Simulation summary

Mg₂InMoO₆ (space group P1) by r²SCAN+U => site-resolved magnetic moment (Mo) 0.50 μ_B
LaNiAgGe2 (space group I-4m2) by r2SCAN => shortest Ag–Ge distance 2.52 Å, shortest Ni–Ge distance 2.52 Å, shortest La–Ge distance 3.30 Å
Sr₇CaCo₃Fe₅O₂₄ (space group Cm) by HSE06 => calculated band gap 0.0 eV
Zr₈Ta (space group I4/mmm) by r2SCAN => imaginary part of the dielectric constant due to interband transitions at 0.5 eV 44, imaginary part of the dielectric constant due to interband transitions at 0.75 eV 35, imaginary part of the dielectric constant due to interband transitions at 1 eV 25, imaginary part of the dielectric constant due to interband transitions at 1.25 eV 26, imaginary part of the dielectric constant due to interband transitions at 1.5 eV 28, imaginary part of the dielectric constant due to interband transitions at 2 eV 17